- triclinic Mg3CdHgSeTe4 (space group P1): PBEsol+D3 energy of mixing from Cd4HgSeTe4 and Mg4HgSeTe4 in the I-4 structure 1.145 meV/atom